Simulation summary

| crystal | symmetry | system | theory | result |
|---|---|---|---|---|
| Hf4Mo intermetallic | R-3m | - | PET-OMat-S (machine-learned potential) | shear modulus (Hill average) 40.78 GPa; Young's modulus (Hill average) 109.2 GPa; elastic constant C11 175.6 GPa; elastic constant C12 93.38 GPa; elastic constant C13 74.28 GPa; elastic constant C33 178.5 GPa |
| BaSr2AlO4F | I4/mcm | (110) plane strained biaxially by -0.8% | HSE | theoretical smallest direct gap 6.210 eV; hole mass (harmonic mean over directions) 1.768 m_e; energy relative to the unstrained cell 1.219 meV/atom; mean in-plane stress, positive in tension -1.668 GPa |
| hafnium nickel silicide HfNiSi2 | Cmcm | - | optB86b-vdW | density of states within about 0.2 eV of the Fermi level 0.191 states/eV per atom |
| vanadium telluride VTe2 | P-6m2 | spin-restricted | vdW-DF2 | density of states within about 0.2 eV of the Fermi level 1.276 states/eV per atom |